Calculated properties

Formula, Symmetry, System, Method, Remark, Result
CaMg8, I4/mmm, "Cd substituting for Mg (next to 1 Ca and 11 Mg), 1 in 24", r2SCAN meta-GGA, -, DOS near E_F (about ±0.4 eV) 0.447 states/eV per atom
rhombohedral Ba₂Au₆ZnGa, No. 166, -, HSE06 hybrid DFT, -, DOS near E_F (about ±0.4 eV) 0.369 states/eV per atom
tetragonal YZrN₂, No. 123, -, DFT-LDA, -, DOS near E_F (about ±0.4 eV) 0.238 states/eV per atom
trigonal Mg₃RhAl₃Si₂, No. 157, "neutral Rh_{Si} defect, 54-atom cell, μ_i = μ_i(pure element)", HSE06 hybrid DFT, doubtful: it includes the strain energy of another functional's geometry, defect formation energy -1.34 eV
cubic ZrFe₂Si, No. 225, "Pb_{Si} defect, 1/8 substitution", r2SCAN meta-GGA, -, lattice parameter along the a axis 5.943 angstrom; average of the 8 shortest interatomic distances from the doping site 2.662 angstrom; volume change per atom 2.684 %
BaTiN2, P4/nmm, -, PBEsol+DMFT, -, maximum dynamically screened moment of a d shell in the paramagnetic state 0.047 μB; largest unscreened (instantaneous) d-shell local moment 1.382 μB
Mg₂SeI₂, -, "Sb_{Se} defect in a sheet, 1/7 substitution", DFT (PBEsol), -, ΔE_sub 3.00 eV
CsKMgPb, P21/m, "Li substituting for Mg, 1 in 8", DFT (PBEsol), "doubtful: the moment doesn't fit the electron count, so bands are partly filled on this k-mesh", net spin magnetic moment per cell 0.759 μB; largest on-site spin moment 0.086 μB
trigonal ZrNiCuAl, No. 164, "Hg_{Al} defect (next to 6 Ni), 1/8 substitution", r²SCAN+rVV10+SOC, -, DOS near E_F (about ±0.4 eV) 0.530 states/eV per atom
MgScZr2, -, "(110) film, about 9 Å thick, with Li for the outermost Mg", HSE06 hybrid DFT, -, DOS near E_F (about ±0.2 eV) 1.016 states/eV per atom
Hf₃C₂Sn MAX phase, -, "Bi_{Sn} defect, 1/6 substitution", DFT (PBEsol), -, DOS near E_F (about ±0.4 eV) 0.257 states/eV per atom
ZrCr6P4, P-6m2, -, r2SCAN meta-GGA, -, DOS near E_F (about ±0.4 eV) 0.995 states/eV per atom